rhombohedral YCr2MoO6 (space group R3, rhombohedral); r2SCAN+U; volume: 11.2 Å^3/atom
tetragonal Fr3BeCl5 (space group I4/mcm, tetragonal); r2SCAN+rVV10; volume: 33.3 Å^3/atom
cubic Cs4Mn3SnBr12 (space group Im-3m, cubic); r2SCAN+U+rVV10; volume: 32.8 Å^3/atom
rhombohedral BiSb2Te4 (space group R-3m, rhombohedral); r2SCAN+rVV10; volume: 32.8 Å^3/atom
monoclinic C16H15N (space group P21, monoclinic); r2SCAN+rVV10; volume: 9.1 Å^3/atom
orthorhombic CaAl3 (space group Pmmn, orthorhombic); r2SCAN meta-GGA; volume: 21.3 Å^3/atom
triclinic C25H30Ag2B2F8N10O2 (space group P1, triclinic); r2SCAN+rVV10; volume: 9.3 Å^3/atom
triclinic K3Ag2HP4O14 (space group P-1, triclinic); r2SCAN meta-GGA; volume: 14.7 Å^3/atom